Calculated properties

## WNi (space group I41/amd)
DFT (r2SCAN) results
ρ_calc: 15.11 g/cm^3
E_coh: 6.08 eV atom⁻¹
D(EF): 0.956 per eV per atom

## Zn2In2NbN5 (space group C2)
DFT (r2SCAN) results
ρ_calc: 6.35 g/cm^3
decomposition energy (negative if stable): 31 meV/atom
E_coh: 4.19 eV atom⁻¹

## TcZrO4 (space group I41md, tetragonal)
DFT (r2SCAN) results
ρ_calc: 5.85 g/cm^3
decomposition energy (negative if stable): 62 meV/atom
E_coh: 6.53 eV atom⁻¹

## CdRu3W3 (space group Pm, monoclinic)
DFT (r2SCAN) results
ρ_calc: 14.63 g/cm^3
decomposition energy (negative if stable): 88 meV/atom
E_coh: 6.21 eV atom⁻¹
D(EF): 0.58 per eV per atom

## GaMo3C2 (space group Pmm2, orthorhombic)
DFT (r2SCAN) results
ρ_calc: 8.71 g/cm^3
decomposition energy (negative if stable): 166 meV/atom
E_coh: 5.83 eV atom⁻¹
D(EF): 0.41 per eV per atom

## Ta8Mn7In5 (space group Pmmm)
DFT (r2SCAN) results
ρ_calc: 11.70 g/cm^3
decomposition energy (negative if stable): 31 meV/atom
D(EF): 0.31 per eV per atom

## Pd3Se (space group Cmcm)
DFT (r2SCAN) results
ρ_calc: 9.93 g/cm^3
decomposition energy (negative if stable): 20 meV/atom
E_coh: 3.90 eV atom⁻¹
D(EF): 0.26 per eV per atom

## FeMoO4 (space group C2/m)
r2SCAN+U results
ρ_calc: 4.75 g/cm^3
decomposition energy (negative if stable): 35 meV/atom
observed: FeMoO4 (β (MnMoO4 type, monoclinic), C2/m): density = 4.368 g/cm³ (X-ray density)

## MoZn3O6 (space group Pa-3, cubic)
DFT (r2SCAN) results
ρ_calc: 5.34 g/cm^3
decomposition energy (negative if stable): 74 meV/atom
E_coh: 4.48 eV atom⁻¹

## Mn3Sc2Si (space group C2, monoclinic)
DFT (r2SCAN) results
ρ_calc: 4.76 g/cm^3
decomposition energy (negative if stable): 47 meV/atom
E_coh: 4.10 eV atom⁻¹
D(EF): 0.77 per eV per atom

## AlIrMn (space group I4/mmm, tetragonal)
DFT (r2SCAN) results
ρ_calc: 10.93 g/cm^3
E_coh: 5.35 eV atom⁻¹
D(EF): 0.335 per eV per atom

## P2S7 (space group P21/c, monoclinic)
r2SCAN+rVV10 results
ρ_calc: 2.16 g/cm^3
decomposition energy (negative if stable): -10 meV/atom
E_coh: 3.35 eV atom⁻¹

## Co4Nb5Ge (space group C2/m, monoclinic)
DFT (r2SCAN) results
ρ_calc: 8.92 g/cm^3
decomposition energy (negative if stable): 50 meV/atom
E_coh: 5.69 eV atom⁻¹
D(EF): 0.70 per eV per atom

## RuMn3TiP4 (space group P21/m, monoclinic)
r2SCAN+rVV10 results
ρ_calc: 6.53 g/cm^3
decomposition energy (negative if stable): 402 meV/atom
E_coh: 4.41 eV atom⁻¹
D(EF): 0.38 per eV per atom

## MgAg2O2 (space group P-3m1, trigonal)
DFT (r2SCAN) results
ρ_calc: 6.43 g/cm^3
decomposition energy (negative if stable): 83 meV/atom
E_coh: 3.82 eV atom⁻¹

## Zr3DyN2 (space group P63/mmc, hexagonal)
DFT (r2SCAN) results
ρ_calc: 7.60 g/cm^3
decomposition energy (negative if stable): 75 meV/atom
D(EF): 0.59 per eV per atom